Simulation summary

ωB97M-V//r2SCAN+rVV10 run on Hf(NMe2)4 adsorbed on fluorinated bixbyite In2O3(111), with 3.4 bridging F per nm², coverage 0.56 per nm², intact (remark: not checked against measurements; a bond of the surface opens) finished: adsorption energy, negative when adsorption is favourable = -3.35 eV
DFT (PBEsol) run on WC-type tantalum nitride, zirconium dopant on a tantalum site (remark: not checked against measurements) finished: lowest principal value of the force dipole tensor (positive when it dilates the crystal) = 5.4 eV, second-largest principal component of the elastic dipole tensor (positive if the defect expands the lattice) = 6.6 eV, largest principal value of the elastic dipole tensor (positive for lattice expansion) = 6.6 eV
ωB97M-V//r2SCAN+rVV10 run on amorphous TiO2 with 4.1×10¹⁴ OH/cm², reaction Ru(tmm)(CO)3 → Ru(tmm)(CO)2* + CO (Ru(tmm)(CO)3 = tricarbonyl(trimethylenemethane)ruthenium) at a full inhibitor layer of trimethoxy(propyl)silane (bound by Si(nPr)(OMe)3 + H* → SiC5H13O2* + CH4O; 2.0 per nm²), 1.46 nm² cell (remark: not checked against measurements; one patch of a glass that a learned potential made) finished: overall energy change of reaction from isolated reactants to isolated products = 0.81 eV
transition-state theory on ωB97M-V//r2SCAN+rVV10 run on a-Al2O3 substrate with 7.2 OH per nm² after the Ru(PhEt)(Et-chd) precursor has reacted with a surface O-H group to give bound O-Ru(PhEt)(Et-chd·H), H2 adsorbed, 1.11 nm² cell (remark: not checked against measurements; one patch of a glass that a learned potential made; the slab has a lower form) finished: Arrhenius activation energy for molecular desorption (250 °C) = 0.04 eV, log10 of the molecular desorption rate constant in s⁻¹ at 150 °C = 12.3, log10 of the molecular desorption rate constant in s⁻¹ at 250 °C = 12.4, log10 of the molecular desorption rate constant in s⁻¹ at 350 °C = 12.5, log10 of the molecular desorption rate constant in s⁻¹ at 450 °C = 12.5
DD-r2SCAN run on w-aluminum nitride, complex of an aluminum monovacancy and a magnesium dopant on an aluminum site, in its lowest form at each charge (remark: the spin is unsure; not checked against measurements) finished: lowest eigenvalue of the elastic dipole tensor in charge state -1, with the Fermi level at the VBM (positive for lattice expansion) = 5.1 eV, middle eigenvalue of the elastic dipole tensor, charge state -1, EF at the valence band maximum (positive for lattice expansion) = 17.0 eV, elastic dipole tensor, max. principal value (q = -1, EF at VBM, > 0 for expansion) = 17.5 eV
ωB97X-D3(BJ) run on gaseous BiF3⁻, doublet, anion of: bismuth trifluoride finished: zero-point vibrational energy (ZPVE) = 0.087 eV
B2GP-PLYP-D3(BJ)//ωB97X-D3(BJ) run on appearance of O⁺ from gaseous NiOCl under electron impact (co-products: NiCl + 2 e⁻) (remark: not checked against measurements; spin-contaminated; an electronic state is unsure) finished: thermochemical onset at 0 K = 17.26 eV
ωB97M-V//ωB97X-D3(BJ) run on gaseous AuH, name: gold monohydride finished: Au 6s contribution to the orbital occupied by the extra electron at the optimized anion geometry = 35 %, H 1s contribution to the orbital occupied by the extra electron at the optimized anion geometry = 29 %, Au 5d contribution to the orbital occupied by the extra electron at the optimized anion geometry = 6 %, weight of the relaxed anion's excess-electron orbital outside the span of the occupied free-atom shells = 30 %, excess-electron orbital RMS radius (optimised anion) = 2.5 Å
RPBE//r2SCAN+rVV10 run on clean (111) surface of copper, reaction Hacac → acac* + H* (by O-H scission; Hacac = acetylacetone (enol)), 0.88 nm² cell (remark: r2SCAN+rVV10 missed its lab check on barriers) finished: barrier height measured from the adsorbed state = 1.19 eV, ETS − E(separated reactants) = 1.79 eV
ωB97M-V//ωB97X-D3(BJ) run on gas-phase dissociation AcOtBu⁻ (in loosely held pieces) → (CH3)3COCO + CH3⁻, parent molecule: tert-butyl acetate (remark: not checked against measurements; the ion is at best metastable) finished: dissociation energy D_0 = 3.70 eV
rev-vdW-DF2 run on inward diffusion of O at the Si-terminated MnP-type RhSi(011) surface, axes b < a < c, 1.3 O atoms/nm², from its most stable site on the surface to that up to 2.15 Å deep (remark: not checked against measurements) finished: overall barrier height excluding zero-point energy = 2.52 eV, zero-point energy (ZPE) contribution to the activation barrier = -0.01 eV, rate prefactor ν at 300 °C = 3.4e+12 s⁻¹
DFT (r2SCAN) run on amorphous Ga2O3, Ga atom (bonded to 5 O at 1.92 to 1.97 Å), defect-free, quenched sample 4 (remark: such values missed their lab check; a learned potential made the glass) finished: ⁷¹Ga quadrupolar coupling constant C_Q = 16.3 MHz, electric-field-gradient (EFG) asymmetry η = 0.37
r2SCAN on r2SCAN+rVV10 geometries run on pristine platinum (111) substrate, C atom (in C9H9O3Ru; bonded to 2 H, C and Ru; C-C 1.43 Å, C-Ru 2.18 Å) of the adsorbed product of the step Ru(dmbd)(CO)3 → C9H9O3Ru* + H* (Ru(dmbd)(CO)3 dissociates at a C-H bond of one of the diene's methyls; dmbd = 2,3-dimethylbutadiene), coverage 0.94 per nm² (remark: the program warned about the relaxation's electronic state; the product may have lower forms; a charge-transfer final state, so the main line may lie higher) finished: Bader atomic charge q(C) in the core-hole final state, hole charge counted = -1.17 e, core-hole-induced increase in the adsorbate's Bader electron count (overestimates CT) = 0.84
PBE0-D3(BJ)/SMD//B3LYP-D4 with 12 explicit outer waters run on [Zn(H2O)6]^2+ + C2H4N4 <=> [Zn(C2H4N4)(H2O)5]^2+ + H2O (aqueous), ligand, in any protonation state: 3-amino-1,2,4-triazole (remark: the same calculation in ωB97M-V/SMD missed its lab check; the method's mean absolute error on like measurements is 2.2 log units) finished: base-10 logarithm of the binding constant K at 25 °C = 3.5
PBE0-D3(BJ)/SMD//B3LYP-D4 with 12 explicit outer waters run on solution-phase binding step Cl⁻ + [IrCl4(H2O)2]⁻ ⇄ [IrCl5(H2O)]²⁻ + H2O (solvent: water) (remark: the same calculation in ωB97M-V/SMD missed its lab check; the method's mean absolute error on like measurements is 2.2 log units) finished: base-10 logarithm of the binding constant K at 25 °C = -2.1
ωB97M-V//PBE0-D3(BJ) run on gas-phase reaction AlF3(py) → AlF3 + pyridine, py: pyridine (remark: this method missed its lab check) finished: BDE at 298 K = 179.0 kJ/mol, reaction free energy at 298 K and 1 bar = 134 kJ/mol, reaction free energy at 500 K and 1 bar = 102 kJ/mol, reaction free energy at 700 K and 1 bar = 70 kJ/mol
LC-ωPBE-D3(BJ)/SMD//B3LYP-D4 with no outer waters run on reaction of [Fe(H2O)6]³⁺ with NCS⁻ in water to give [Fe(NCS)(H2O)5]²⁺ and H2O, ligand, in any protonation state: thiocyanate (remark: the same calculation in ωB97M-V/SMD missed its lab check; the method's mean absolute error on like measurements is 8.8 log units) finished: base-10 logarithm of the binding constant K at 25 °C = 11.4
r2SCAN ΔSCF run on amorphous-phase InGaZnO4, O atom (of a hydroxyl; neighbours Ga at 1.95 Å (which has 4 O), Ga at 1.95 Å (5 O); H at 0.976 Å; 0.98 Å from the defect) at interstitial H (charge -1; as a hydroxyl; nearest metals Ga at 2.4 Å, Ga at 2.5 Å, Zn at 2.8 Å, Ga at 2.9 Å and Ga at 3.1 Å) (remark: a learned potential made the glass; metals trap two of the electrons, and in HSE06 such forms are almost never as stable as charge +1; without the cell's charged background, about 0.2 eV higher per unit of positive charge) finished: oxygen 1s core-level binding energy minus its mean value in the film without defects = 2.18 eV
scalar-relativistic Hartree-Fock run on two-atom system of uncharged C and Bi in free space, lowest electronic state found, relative to the separate atoms (remark: not checked against measurements) finished: interaction energy at a separation of 0.5 Å = 834.7 eV, interaction energy at a separation of 0.6 Å = 475.4 eV, interaction energy at a separation of 0.7 Å = 281.5 eV
r2SCAN-D4/SMD//B3LYP-D4 run on Si–Si bond rupture by H3PO4 in an aqueous medium for silicon modeled as SiH3-SiH3, 3 further explicit waters, etchant at 1 mol/L, direct path with no adduct (remark: this method missed its lab check) finished: Gibbs free energy of association of the separated reactants into the reactant complex at 25 °C = 32.5 kJ/mol, ΔG(separated reactants → TS, 25 °C) for concerted Si–O formation, Si–Si cleavage and 2 H transfers = 126.6 kJ/mol, relative free energy of the product complex (PC) at 25 °C, with the sum of the isolated reactants set to zero = -45.4 kJ/mol
HSE06 on r2SCAN+rVV10 geometries run on monoclinic (P21/c) ZrO2 with Al on 6.25% of the cation sites and F on 3.12% of the anion sites, stress-free, one quasi-random Zr30Al2O62F2 cell (remark: not checked against measurements) finished: computed energy gap (counting any defect levels) = 5.22 eV
r2SCAN+rVV10 run on a free-standing (010) film of 2 cation layers cut from polar orthorhombic (Pmn21) HfO2, indexed on a 3.4 × 5.1 × 3.8 Å cell, bare (remark: not checked against measurements) finished: avg. bond length (cation layer no. 1 from the surface, top/bottom avg.) = 2.038 Å
HISS run on O interstitial near the amorphous HfO2/amorphous InGaZn4O7 interface, 1.9 Å into the amorphous HfO2 from interface 1, bonded to 2 Hf + 1 O at charge +2, bonded to 4 Hf at charge -2, Fermi level at the VBM of amorphous InGaZn4O7, against O2 molecules (remark: one site in one model; not checked against measurements) finished: formation energy (q = +1) = -0.87 eV, formation energy (q = 0) = 0.79 eV, formation energy (q = -1) = 3.48 eV, formation energy (q = -2) = 5.40 eV
PBEsol + Boltzmann transport with electron-phonon scattering run on LaMg3 (Fm-3m) (remark: the same calculation in r2SCAN missed its lab check on Hall coefficients for a constant mean free path) finished: ordinary low-field Hall coefficient RH at 295 K (negative for electrons) = -3.82 ×10⁻¹⁰ m³/C, phonon-limited μH(295 K) = 19 cm2/V·s